Simulation summary

| Compound | Symmetry | Theory | Remark | E_mix (ref. CdHgSeTe and CdHgSTe, both Pm) [meV/atom] |
|---|---|---|---|---|
| Cd2Hg2SeSTe2 | Pm | CAM-B3LYP | doubtful: it includes the strain energy of another functional's geometry | 4.845 |